Calculated properties

We ran GW (G0W0 from HSE06) on tetragonal PbMoSe₄ (I4₁/a) and found that its theoretical minimum direct band gap is 1.035 eV.
We ran optB88-vdW on rhombohedral NaLaScNbO₆ (R3) and found that its mean atomic volume is 13.7 Å^3/atom.